DFT results

Calculations on tetragonal Cs₂Ba₄CuZn₄Si₂₉ (I4̄, tetragonal) with r2SCAN yield a bulk modulus of 73 GPa. Calculations on orthorhombic LaRu₂SiN (Cmcm, orthorhombic) with r2SCAN yield a bulk modulus of 188 GPa. Calculations on tetragonal BaTa₁₀W₁₂As₄ (P4/mmm, tetragonal) with r2SCAN+rVV10 yield a bulk modulus of 163 GPa. Calculations on tetragonal Si₃C₅ (I4̄2m, tetragonal) with r2SCAN yield a bulk modulus of 259 GPa. Calculations on orthorhombic Nb₂S (Fmm2, orthorhombic) with r2SCAN+D4 yield a bulk modulus of 184 GPa. With r2SCAN, we obtain for rhombohedral LiPrCo₂₆Ni₁₄Al₄B₁₂ (R3m, rhombohedral) a bulk modulus of 211 GPa. Calculations on CaCu2O4 (I41/a) with r2SCAN yield a bulk modulus of 132 GPa. With r2SCAN, we obtain for orthorhombic Sn₂(BF₄)F₃ (Pnma, orthorhombic) a bulk modulus of 16 GPa. With r2SCAN+rVV10, we obtain for BaLa7SbAs5S2 (Pmma) a bulk modulus of 66 GPa. With r2SCAN, we obtain for hexagonal Hf₄Zr₅N₁₀ (P6₃/mmc, hexagonal) a bulk modulus of 238 GPa. With r2SCAN, we obtain for LuRh₂ Laves phase a bulk modulus of 179 GPa. Calculations on rhombohedral CoNi₄Cu₁₁ (R3m, rhombohedral) with r2SCAN yield a bulk modulus of 178 GPa. Calculations on brownmillerite-type Ca₂MnAlO₅ with r2SCAN+U yield a bulk modulus of 138 GPa. With r2SCAN, we obtain for tetragonal CrFe₂Pt₄ (I4/mmm, tetragonal) a bulk modulus of 206 GPa. With r2SCAN+U, we obtain for Ni(VO)2(PO4)2 (P21/c) a bulk modulus of 109 GPa. Calculations on Li2CdSnTe4 (I-42m) with r2SCAN+rVV10 yield a bulk modulus of 29 GPa.